{"formula": "SiO2", "sg": "C2", "case": "neutral O interstitial, 24-atom cell, O-rich", "xc": "SevenNet-l3i5 (machine-learned potential)", "E_f [eV]": 1.80}
{"formula": "orthorhombic Mo2WTaSe8", "sg": "Pmm2", "case": "neutral W-on-Mo antisite (W_Mo) (site 2 of 2), 24-site supercell, all Δμ = 0 relative to the elemental phases", "xc": "PBE+D3(BJ)", "E_f [eV]": 0.38}
{"formula": "rhombohedral CrTiC2", "sg": "R-3m", "case": "neutral Cr-on-Ti antisite (Cr_Ti), 28-site supercell, all Δμ = 0 relative to the elemental phases", "xc": "DFT (PBEsol)", "remark": "doubtful", "E_f [eV]": 2.32}
{"formula": "rock-salt cerium monoarsenide", "case": "neutral missing Ce atom (v_Ce), supercell size: 32 atoms, chemical potential limit: As-rich", "xc": "DFT (PBEsol)", "E_f [eV]": 1.90}